Calculations on adsorbed HCl on Si-terminated NiSi$_{2}$(111) carrying 9.5 pre-adsorbed Cl per nm² (1.15 nm² cell) with rev-vdW-DF2 (remark: the surface itself rearranges) yield a chlorine–hydrogen bond length in the adsorbate of 1.30 Å.